r²SCAN+SOC run on tetragonal AgSr₂ (1 0 1) surface (#140), d_slab = 7.9 Å finished: density of states within about 0.2 eV of the Fermi energy = 0.717 states/eV per atom
rev-vdW-DF2 run on monoclinic Nb₇S₁₂ (#12), freestanding sheet, 2 monolayers finished: density of states within about 0.2 eV of the Fermi energy = 0.561 states/eV per atom
mTASK run on BaMoFeP2 (I-4m2) finished: density of states within about 0.2 eV of the Fermi energy = 0.318 states/eV per atom, spin polarization ratio near the Fermi energy = -31.77 %, highest spin magnetic moment among all atomic sites = 2.722 Bohr magnetons
r²SCAN+SOC run on tetragonal Pt₈Sb (1 0 0) surface (#139), d_slab = 8.4 Å finished: density of states within about 0.2 eV of the Fermi energy = 1.147 states/eV per atom